First-principles data

[DD-PBE0 on HSE06 geometries] 4H-SiC [P6₃mc, No. 186], Mg-O pair (Mg_Si–O_C), 4H crystal, complex on hexagonal (h) carbon and cubic (k) silicon sites, Q = +1, electron spin 1/2, roughly C1 geometry: net spin on all the C atoms = 0.90 electrons, net spin on all the Mg atoms = 0.05 electrons, net spin on all the O atoms = 0.00 electrons, net spin on all the Si atoms = 0.04 electrons